DFT results

| Compound | Space group | Case | Theory | Remark | Result |
|---|---|---|---|---|---|
| CdSe | P63mc | wurtzite structure, in shear on (0001) along [2-1-10], other stresses relaxed | DFT (PBEsol) | - | shear stress based on instantaneous area at a shear strain γ of 1.4% 0.18 GPa; shear stress based on instantaneous area at a shear strain γ of 3.5% 0.45 GPa; shear stress based on instantaneous area at a shear strain γ of 7% 0.88 GPa; shear stress based on instantaneous area at a shear strain γ of 10.5% 1.28 GPa; shear stress based on instantaneous area at a shear strain γ of 14% 1.64 GPa; shear stress based on instantaneous area at a shear strain γ of 17.5% 1.93 GPa |
| GaSb | F-43m | in shear on (111) along [11-2], other stresses relaxed | r2SCAN meta-GGA | - | shear stress based on instantaneous area at a shear strain γ of 1.4% 0.39 GPa; shear stress based on instantaneous area at a shear strain γ of 3.5% 0.95 GPa; shear stress based on instantaneous area at a shear strain γ of 7% 1.79 GPa; shear stress based on instantaneous area at a shear strain γ of 10.5% 2.51 GPa; shear stress based on instantaneous area at a shear strain γ of 14% 3.10 GPa; shear stress based on instantaneous area at a shear strain γ of 17.5% 3.54 GPa |
| Si₂N₂O | Cmc2₁ | sinoite structure, axes c < b < a, shear on (100) along [001], other stresses relaxed | r2SCAN meta-GGA | - | shear stress based on instantaneous area at a shear strain γ of 1.4% 0.90 GPa; shear stress based on instantaneous area at a shear strain γ of 3.5% 2.25 GPa; shear stress based on instantaneous area at a shear strain γ of 7% 4.51 GPa; shear stress based on instantaneous area at a shear strain γ of 10.5% 6.78 GPa; shear stress based on instantaneous area at a shear strain γ of 14% 9.08 GPa; shear stress based on instantaneous area at a shear strain γ of 17.5% 11.4 GPa |
| TaC | Fm3̄m | pure shear stress on the (001) plane in the [110] direction | DFT (PBEsol) | - | shear stress based on instantaneous area at a shear strain γ of 1.4% 2.58 GPa; shear stress based on instantaneous area at a shear strain γ of 3.5% 6.52 GPa; shear stress based on instantaneous area at a shear strain γ of 7% 12.9 GPa; shear stress based on instantaneous area at a shear strain γ of 10.5% 18.8 GPa; shear stress based on instantaneous area at a shear strain γ of 14% 24.7 GPa; shear stress based on instantaneous area at a shear strain γ of 17.5% 29.7 GPa |
| WC | P6̄m2 | WC-type, (112̄2)[1̄1̄23] shear, other stress components relaxed | r2SCAN meta-GGA | - | shear stress based on instantaneous area at a shear strain γ of 21% 69.7 GPa; shear stress based on instantaneous area at a shear strain γ of 24.5% 75.9 GPa; shear stress based on instantaneous area at a shear strain γ of 28% 78.0 GPa; shear stress based on instantaneous area at a shear strain γ of 31.5% 76.3 GPa |
| Sn | I4₁/amd | β-Sn structure, shear on the (010) plane in the [001] direction, all other stress components relaxed | DFT (PBEsol) | so low a stress is rough, and there may be a later peak; past the peak, where the crystal may have given way | shear stress based on instantaneous area at a shear strain γ of 7.9% 1.02 GPa |
| Si₃N₄ | P31c | α-Si₃N₄-type, (0001)[1̄21̄0] shear, other stresses relaxed | DFT (PBEsol) | the indices depend on the axes' setting, which may be turned 180° about c from the usual one | shear stress based on instantaneous area at a shear strain γ of 21% 23.7 GPa; shear stress based on instantaneous area at a shear strain γ of 24.5% 26.9 GPa; shear stress based on instantaneous area at a shear strain γ of 28% 29.6 GPa; shear stress based on instantaneous area at a shear strain γ of 29.8% 30.2 GPa |
| GaP | F-43m | in shear on (111) along [1-10], other stresses relaxed | RPBE | - | shear stress based on instantaneous area at a shear strain γ of 21% 7.15 GPa; shear stress based on instantaneous area at a shear strain γ of 24.5% 7.76 GPa; shear stress based on instantaneous area at a shear strain γ of 28% 8.10 GPa; shear stress based on instantaneous area at a shear strain γ of 31.5% 8.13 GPa; shear stress based on instantaneous area at a shear strain γ of 35% 7.97 GPa |
| CuZn | Pm3̄m | pure shear stress on the (112) plane in the [1̄1̄1] direction | RPBE | so low a stress is rough, and there may be a later peak | shear stress based on instantaneous area at a shear strain γ of 1.4% 0.13 GPa; shear stress based on instantaneous area at a shear strain γ of 2.4% 0.23 GPa; shear stress based on instantaneous area at a shear strain γ of 3% 0.27 GPa; shear stress based on instantaneous area at a shear strain γ of 3.5% 0.30 GPa; shear stress based on instantaneous area at a shear strain γ of 4.4% 0.32 GPa; shear stress based on instantaneous area at a shear strain γ of 4.9% 0.34 GPa |
| NiAl₃ | Pnma | Fe3C type, c < a < b setting, sheared along [001] on (110) with all other stresses zero | RPBE | - | shear stress based on instantaneous area at a shear strain γ of 13.1% 6.92 GPa; shear stress based on instantaneous area at a shear strain γ of 13.6% 6.93 GPa |
| Ni₂Si | Pnma | Co₂Si structure with b < a < c, sheared on the (101) plane in the [010] direction, remaining stresses relaxed to zero | DFT (PBEsol) | - | shear stress based on instantaneous area at a shear strain γ of 1.4% 1.00 GPa; shear stress based on instantaneous area at a shear strain γ of 3.5% 2.48 GPa; shear stress based on instantaneous area at a shear strain γ of 7% 4.84 GPa; shear stress based on instantaneous area at a shear strain γ of 10.5% 6.81 GPa; shear stress based on instantaneous area at a shear strain γ of 14% 8.14 GPa; shear stress based on instantaneous area at a shear strain γ of 15.8% 8.47 GPa |
| Be | P63/mmc | in shear on (0001) along [1-100], other stresses relaxed | DFT (PBEsol) | - | shear stress based on instantaneous area at a shear strain γ of 14.9% 16.7 GPa; shear stress based on instantaneous area at a shear strain γ of 15.8% 15.8 GPa; shear stress based on instantaneous area at a shear strain γ of 17.5% 12.0 GPa |
| Ti₂AlN | P6₃/mmc | MAX phase, (101̄0)[1̄21̄0] shear, other stresses relaxed | DFT (PBEsol) | - | shear stress based on instantaneous area at a shear strain γ of 21% 21.1 GPa; shear stress based on instantaneous area at a shear strain γ of 24.5% 22.0 GPa; shear stress based on instantaneous area at a shear strain γ of 26.2% 21.8 GPa; shear stress based on instantaneous area at a shear strain γ of 28% 20.6 GPa |
| InP | F4̄3m | ordered substitutional alloy with C occupying 1/8 of the P sites, F4̄3m In₈P₇C cell, zero net charge, (111)[112̄] shear deformation with all other strains free to relax | r2SCAN meta-GGA | - | shear stress based on instantaneous area at a shear strain γ of 38.5% 4.42 GPa |
| Ag3Sn | Pmmn | D0a structure, axes b < c < a, in shear on (010) along [001], other stresses relaxed | r2SCAN meta-GGA | - | shear stress based on instantaneous area at a shear strain γ of 12.2% 2.16 GPa; shear stress based on instantaneous area at a shear strain γ of 14% 2.00 GPa |